* monoclinic HfO2 [P21/c], W–Mg complex (W_{Hf}–Mg_{Hf}), charge -1, spin 1/2, about C1 symmetry, nucleus: Hf with 7 O at 2.04 to 2.23 Å, 3.42 Å from the atom with the most spin: HSE06 (remark: hardly checked against measurements for such a metal; the isotropic part lacks core polarization) isotropic component of the ¹⁷⁷Hf hyperfine tensor 22.5 MHz, axial part (A∥ − A_iso)/2 of the ¹⁷⁷Hf hyperfine tensor 0.83 MHz